Calculated properties

Calculations on a complex of a hydrogen interstitial defect and strontium replacing hafnium (H_i–Sr_Hf) in hafnium oxide HfO2 in Pca2_1, #29 (C1 geometry, q = -3) with PBEsol at r2SCAN's lattice yield an average H–Hf bond length over 2 bonds to the defect H of 2.030 Å.